Calculated properties

Q: What does r2SCAN+rVV10 and r2SCAN give for InS3Sc (Cmc21, orthorhombic)?
A: The elastic constant C44 is 7.5 GPa, the elastic constant C55 is 27.1 GPa and the elastic constant C66 is 15.2 GPa.

Task: estimate the r2SCAN+rVV10 and r2SCAN result for PSbSnZn (Cc, monoclinic).
Answer: elastic constant C11 113 GPa, elastic constant C12 25.3 GPa, elastic constant C13 46.3 GPa, elastic constant C22 113 GPa, elastic constant C23 46.4 GPa and elastic constant C33 92.2 GPa